Calculated properties

According to rev-vdW-DF2, SiH3CH3* → SiH2CH3* + H* on Ni/Si-terminated NiSi(111) with 8.6 preadsorbed CO per nm² (slab cell with a surface area of 1.16 nm²) (remark: the surface itself rearranges) has a Si–H distance in the transition state, breaking bond of 1.91 angstrom, a magnitude of the imaginary frequency at the transition state in the rigid-slab approximation of 170 cm⁻¹, a Bader charge on the adsorbate in the transition state (net) of -0.24 e and a ZPE difference between transition state and initial state of -0.07 eV.